At the harmonic transition-state theory on r2SCAN+rVV10//rev-vdW-DF2 level, the reaction MoNCl4* → MoCl4* + N* on Mo/N-terminated β-Mo2N(001) (remark: the same calculation in rev-vdW-DF2 missed its lab check on barriers; may include the slab's own magnetism; the program warned about an electronic state; a much lower path may exist) shows a decadic logarithm of the forward rate coefficient in s⁻¹ at 200 °C of -1.2, a decadic logarithm of the forward rate coefficient in s⁻¹ at 300 °C of 1.2, a decadic logarithm of the forward rate coefficient in s⁻¹ at 400 °C of 2.9 and a 300 °C reverse rate constant per site at unit coverages, log10(k/s⁻¹) of -9.4. At the r2SCAN+rVV10 level, Rh/TiN(111) (Ti-terminated, clean), single adatom (without surface reaction) (remark: this method missed its lab check; the program warned about an electronic state; the slab's magnetism may be an artefact) shows an energy gain on adsorption of an isolated atom, E(slab) + E(free atom) − E(adatom/slab) of 6.17 eV. According to rev-vdW-DF2, the splitting of adsorbed C2 into 2 adsorbed carbon atoms on the silicon-terminated (111) face of CoSi₂ (remark: not checked against measurements; the surface itself rearranges) has a reaction energy at infinite separation of the adsorbed species of 1.54 eV. According to r2SCAN, an O atom (bonded to 4 In; 2.40 Å from the defect) at interstitial H (charge +1; as a hydroxyl; nearest metals In at 2.6 Å, In at 2.6 Å, Ga at 2.8 Å, In at 2.8 Å and In at 3.2 Å) in amorphous ternary oxide containing indium and gallium in a mole ratio of 3 to 1 (remark: such values missed their lab check; a learned potential made the glass; includes a lasting rearrangement of the glass) has a ¹⁷O C_Q of -1.86 MHz and a quadrupolar asymmetry of 0.28. At the ωB97X-D3(BJ) level, gaseous PtOCl2⁻ (doublet, anion of: dichlorooxoplatinum) shows a Hirshfeld charge on Pt of 0.21 e, a Hirshfeld charge on O of -0.36 e, a net charge on each Cl atom from Hirshfeld population analysis of -0.42 e, a Hirshfeld spin population on the Pt atom of 0.28, a Hirshfeld spin population on the O atom of 0.67 and an unpaired spin population on each chlorine from Hirshfeld analysis of 0.03. According to PBEsol, B33 ZrNi (Cmcm) (r²SCAN meta-GGA geometry, axes labelled b, c, a from longest to shortest) (remark: the lattice has imaginary phonons at 295 K in one or more functionals) has a ballistic-limit conductance per cross-sectional area, current crossing the (111) plane of 0.521 ×10¹⁵ S/m². According to PBEsol, perovskite SrTiO3 with 1 Y for Ti and 1 interstitial H in 8 formula units (lowest arrangement found, stress-free, space group P1, pseudocubic axes a ≤ b ≤ c) (remark: not checked against measurements; omits the quantum motion that keeps real SrTiO3 non-polar; includes local shifts around the defects) has an avg. Ti polar shift ∥ a of 0.067 Å, an average polar displacement of Ti along b of 0.042 Å and an average polar displacement of Ti along c of 0.147 Å. At the r2SCAN+rVV10//rev-vdW-DF2 level, the reaction 1/2 [RuF5]2(g) + 5/4 [AlH(CH3)2]2(g) → Ru(s) + 5/2 Al(CH3)2F(g) + 5/2 HF(g) (remark: this method missed its lab check, putting depositions too far uphill) shows an E_elec(products) − E_elec(reactants) of -5.66 eV, a thermodynamic driving force as ΔG of reaction at 200 °C, each gas at 1 bar of -8.05 eV, a thermodynamic driving force as ΔG of reaction at 300 °C, each gas at 1 bar of -8.56 eV and a thermodynamic driving force as ΔG of reaction at 400 °C, each gas at 1 bar of -9.06 eV. According to optB88-vdW//rev-vdW-DF2, NH adsorbed on Si-terminated NbSi2(10-12) (remark: the same calculation in rev-vdW-DF2 missed its lab check; the surface itself rearranges) has a ΔEf [NH₃(g)/H₂(g) reference] of -1.13 eV. According to r2SCAN+rVV10, a rearranged form of bare β-Si3N4(0001), after replacing 2.7 N per nm² by 3 Cl each (1.50 nm² cell) (remark: a rebuilt layer, which a real surface needn't reach) has a mean q_Bader(Si) before modification, lifted surface Si bonded to 3 added Cl atoms of 3.14 e, a ⟨q_Bader⟩ after modification, lifted surface Si bonded to 3 added Cl of 3.06 e, an average length of the intact Si–N back bonds before surface modification (lifted surface Si bonded to 3 added Cl) of 1.881 Å and an average post-modification Si–N bond distance over the unbroken backbonds of lifted surface Si coordinated to 3 added Cl of 1.746 Å. At the RPBE on r2SCAN geometries level, Hf diffusing by the vacancy mechanism in CuAl₂ (I4/mcm) (at an Al lattice site with a paired Al vacancy, rich limits bounded by the pure elements or by spontaneously forming vacancies, no competing compounds included) (remark: the same calculation in r2SCAN missed its lab check; diffusion in real samples may be far faster) shows a Q with thermal equilibrium vacancies (Cu-rich limit) of 1.68 eV and a Q with thermal equilibrium vacancies (Al-rich limit) of 1.90 eV. According to PBE0-D3(BJ), gaseous TaF4(NiPr2) has a shortest centre–ligand Ta–F bond length of 1.874 Å, a maximum Ta-F distance between the central atom and its ligands of 1.885 Å, a coordination bond length Ta-N, central atom to ligand of 1.914 Å, a central Ta atomic charge from intrinsic atomic orbitals of 2.06 e and a QTAIM charge on the central Ta of 3.09 e. According to PBEsol on rescaled r2SCAN geometries, a B interstitial defect in Cu (Fm-3m) (p(B₂H₆) = p(H₂) = 1 bar, assuming no compound formation) (remark: the same calculation in r2SCAN missed its lab check on heats of solution) has a log₁₀ solubility of B (B/host atomic ratio) at 100 °C of -16.2, a log₁₀ solubility of B (B/host atomic ratio) at 400 °C of -6.7 and a log₁₀ solubility of B (B/host atomic ratio) at 800 °C of -2.2. At the LAK on r2SCAN geometries level, an O atom (bonded to 1 In, 2 Ga and 1 Zn; 3.22 Å from the defect) at an O vacancy (charge 0; the missing O was bonded to 3 In and 1 Ga; nearest metals Ga at 1.7 Å, In at 2.2 Å, In at 2.5 Å, In at 2.6 Å and Zn at 3.1 Å) in amorphous indium gallium zinc oxide with an atomic ratio of In:Ga:Zn = 1:3:2 (remark: such values missed their lab check; a learned potential made the glass) shows a ¹⁷O C_Q of -1.77 MHz. At the rev-vdW-DF2 level, adsorbed Mo(CO) on Mo(111) shows a nearest-neighbor distance from adsorbate Mo to surface Mo of 2.50 Å, a closest C(ads)–Mo(surf) contact of 2.26 Å, a closest O(ads)–Mo(surf) contact of 2.29 Å, a Mo–C bond length in the adsorbate of 1.97 Å and a C–O bond length in the adsorbate of 1.26 Å. According to rev-vdW-DF2 with HSE06 band edges, a Se substitutional on P in ordered InAs₀.₂₅P₀.₇₅ (P-43m) (atomically ordered alloy, each species in equilibrium with its pure elemental phase) (remark: not checked against measurements) has a formation energy with the Fermi level at midgap of -0.63 eV and a favoured charge state with the Fermi energy at the middle of the band gap of 1 e.